Calculated properties

monoclinic TbNi2B2 (11-1) surface (space group C2/c), Tb termination above Ni / r2SCAN meta-GGA / vertical relaxation of surface terbium (negative towards the centre of the slab): -0.12 angstrom
hexagonal ordered Ba0.5Ca0.5As (0001) surface (space group P-6m2), half a layer of Ba termination above As / r²SCAN+rVV10 (remark: The ionisation energy lies outside the usual range, so it may be wrong) / vertical relaxation of surface barium (negative towards the centre of the slab): -0.39 angstrom
α-copper(II) iodate (001) surface, I termination above O and O / r2SCAN meta-GGA / vertical relaxation of surface iodine (negative towards the centre of the slab): 0.57 angstrom
Sc2Te (space group Pnma), (101) surface, ending in Sc over Sc, Te, Sc, Te and Sc / r2SCAN meta-GGA / vertical relaxation of surface scandium (negative towards the centre of the slab): -0.04 angstrom
monoclinic Hg2SnS2Br2 (100) surface (space group P21/c), Br termination above Hg / r²SCAN+rVV10 / vertical relaxation of surface bromine (negative towards the centre of the slab): -0.06 angstrom
C15 HfW2 (space group Fd-3m), (100) surface, ending in half a plane of W over Hf / r2SCAN meta-GGA / vertical relaxation of surface tungsten (negative towards the centre of the slab): -0.19 angstrom
Ti2NiP5 (space group Pnma), (101) surface, ending in Ni over 2 P / r2SCAN meta-GGA / vertical relaxation of surface nickel (negative towards the centre of the slab): -0.36 angstrom
tetragonal calcium disilicide (112) surface (space group I41/amd), Si termination above Ca / r2SCAN meta-GGA / vertical relaxation of surface silicon (negative towards the centre of the slab): 0.01 angstrom
sorensenite (Na4Be2SnSi6O18·2H2O), (100) facet, half a layer of Be termination above 2 O / r2SCAN meta-GGA / vertical relaxation of surface beryllium (negative towards the centre of the slab): -0.65 angstrom
tetragonal TbCo2Si2 (101) surface (space group I4/mmm), Si termination above Co / r2SCAN meta-GGA / vertical relaxation of surface silicon (negative towards the centre of the slab): 0.07 angstrom
orthorhombic perovskite TbRhO3 (001) surface, 2 O termination above O / r2SCAN meta-GGA / vertical relaxation of surface oxygen (negative towards the centre of the slab): -0.14 angstrom
TaNb4C5 (space group Immm), (105) surface, ending in TaNb4C5 over TaNb4C5 / r2SCAN meta-GGA / vertical relaxation of surface carbon (negative towards the centre of the slab): 0.05 angstrom / vertical relaxation of surface niobium (negative towards the centre of the slab): -0.13 angstrom / vertical relaxation of surface tantalum (negative towards the centre of the slab): -0.13 angstrom
cubic Au2ZrAl (110) surface (space group Fm-3m), Au2ZrAl termination above Au2ZrAl / r2SCAN meta-GGA / vertical relaxation of surface gold (negative towards the centre of the slab): 0.15 angstrom / vertical relaxation of surface zirconium (negative towards the centre of the slab): -0.12 angstrom / vertical relaxation of surface aluminum (negative towards the centre of the slab): -0.06 angstrom
HfTi3N4 (space group Pm-3m), (110) surface, ending in half a plane of Ti2N2 over HfTiN2 / r2SCAN meta-GGA / vertical relaxation of surface titanium (negative towards the centre of the slab): -0.30 angstrom / vertical relaxation of surface nitrogen (negative towards the centre of the slab): -0.08 angstrom
double perovskite La2MgIrO6 (010) surface, half a layer of O termination above half a layer of O, La, O, MgIr, O, La and 2 O / r2SCAN meta-GGA / vertical relaxation of surface oxygen (negative towards the centre of the slab): -0.17 angstrom
orthorhombic CaAuGa (001) surface (space group Pnma), Ca termination above Au / r2SCAN meta-GGA / vertical relaxation of surface calcium (negative towards the centre of the slab): -0.15 angstrom
podlesnoite (BaCa2(CO3)2F2), (111) facet, O termination above O and CaC / r2SCAN meta-GGA / vertical relaxation of surface oxygen (negative towards the centre of the slab): -0.04 angstrom
hexagonal Dy3CoAlS7 (10-10) surface (space group P63), S termination above S and Dy / r2SCAN meta-GGA / vertical relaxation of surface sulfur (negative towards the centre of the slab): -0.26 angstrom
tetragonal Ni4PdAlP (100) surface (space group P4/mmm), half a layer of Ni2Al termination above Ni2PdP / r2SCAN meta-GGA / vertical relaxation of surface nickel (negative towards the centre of the slab): -0.14 angstrom / vertical relaxation of surface aluminum (negative towards the centre of the slab): -0.12 angstrom
cubic ordered AlSb0.75As0.25 (210) surface (space group P-43m), half a layer of SbAs termination above Al / r²SCAN+rVV10 / vertical relaxation of surface antimony (negative towards the centre of the slab): 0.07 angstrom / vertical relaxation of surface arsenic (negative towards the centre of the slab): -0.12 angstrom
Na3Ca3AlP4 (space group P63mc), (21-30) surface, ending in Na (out of NaCa) over Ca, Na (out of NaAlP), P, P, Ca, Na, P, AlP (out of NaAlP), Ca (out of NaCa) and NaCa / r2SCAN meta-GGA / vertical relaxation of surface sodium (negative towards the centre of the slab): -0.11 angstrom
Ag3F4 (space group P63/m), (10-10) surface, ending in Ag over F / r2SCAN meta-GGA / vertical relaxation of surface silver (negative towards the centre of the slab): -0.04 angstrom
orthorhombic Ta3SiN (100) surface (space group Cmcm), Ta3SiN termination above Ta3SiN / r2SCAN meta-GGA / vertical relaxation of surface tantalum (negative towards the centre of the slab): -0.15 angstrom / vertical relaxation of surface silicon (negative towards the centre of the slab): 0.25 angstrom / vertical relaxation of surface nitrogen (negative towards the centre of the slab): -0.17 angstrom
monoclinic SrCrF6 (010) surface (space group C2/m), 2 F termination above SrCrF2 / r²SCAN+U / vertical relaxation of surface fluorine (negative towards the centre of the slab): 0.04 angstrom
monoclinic C12H10N2O4SZn (011) surface (space group C2/c), H (out of CH3) termination above N (out of HNO), CH (out of C2H), C (out of C2H), H, HO (out of HNO), CH2 (out of CH3) and H / r²SCAN+rVV10 / vertical relaxation of surface hydrogen (negative towards the centre of the slab): -0.29 angstrom
DyAlO3 (space group Pnma), (100) surface, ending in 2 O over Dy / r2SCAN meta-GGA / vertical relaxation of surface oxygen (negative towards the centre of the slab): -0.19 angstrom
monoclinic Ba3Ga2Sb4 (100) surface (space group C2/m), Sb termination above Ga / r²SCAN+rVV10 / vertical relaxation of surface antimony (negative towards the centre of the slab): 0.11 angstrom
tetragonal potassium pentafluoroaluminate (100) surface (space group P4/mmm), half a layer of K termination above 2 F / r2SCAN meta-GGA / vertical relaxation of surface potassium (negative towards the centre of the slab): -0.28 angstrom
orthorhombic BaBiO2Cl (101) surface (space group Cmcm), 0.5 Cl (out of BaBiCl) termination above O, BaBiCl0.5 (out of BaBiCl) and O / r2SCAN meta-GGA / vertical relaxation of surface chlorine (negative towards the centre of the slab): -0.39 angstrom
monoclinic K3Ho(PO4)2 (001) surface (space group P21/m), O termination above K / r2SCAN meta-GGA / vertical relaxation of surface oxygen (negative towards the centre of the slab): 0.13 angstrom
D03 Fe3Co (110) surface, Fe3Co termination above Fe3Co / r2SCAN meta-GGA / vertical relaxation of surface cobalt (negative towards the centre of the slab): -0.11 angstrom
trigonal YAl2Si2 (0001) surface (space group P-3m1), Al termination above Si / r2SCAN meta-GGA / vertical relaxation of surface aluminum (negative towards the centre of the slab): -0.12 angstrom